DFT results

When Ba₂AuScO₆ (barium gold scandium oxide) (Fm-3m) is calculated with r2SCAN, the energy separation between the two highest valence bands is 0.00 eV.

When Pt(NH3)2(OH)2Cl2 (P21/m) is calculated with r2SCAN+rVV10, the energy separation between the two highest valence bands is 0.01 eV.

We ran r2SCAN+rVV10 on Na4SnSe4 (P-421c) and found that its energy separation between the two highest valence bands is 0.00 eV.

When ZnSeO₃ (Pnma) is calculated with r2SCAN, the energy separation between the two highest valence bands is 0.00 eV.

When Ba₈Al₁₀O₅(BO₃)₁₂ (P-1) is calculated with r2SCAN, the energy separation between the two highest valence bands is 0.00 eV.

We ran r2SCAN on Na₂CaZn₂S₄ (sodium calcium zinc sulfide) (C2/m) and found that its energy separation between the two highest valence bands is 0.13 eV.

When Rb₃La₂ErSe₆ (rubidium lanthanum erbium selenide) (C2/m) is calculated with r2SCAN+rVV10, the energy separation between the two highest valence bands is 0.00 eV.

We ran r2SCAN on Ra₂PtH₆ (radium platinum hydride) (Cmce) and found that its energy separation between the two highest valence bands is 0.00 eV.

When KAlBr6 (P1) is calculated with r2SCAN+rVV10, the energy separation between the two highest valence bands is 0.02 eV.

When NaBaClF₂ (P4mm) is calculated with r2SCAN, the energy separation between the two highest valence bands is 0.00 eV.

We ran r2SCAN on K₂PdCl₂F₄ (I4/mmm) and found that its energy separation between the two highest valence bands is 0.00 eV.

When CsSO₃Cl (P2₁/c) is calculated with r2SCAN, the energy separation between the two highest valence bands is 0.00 eV.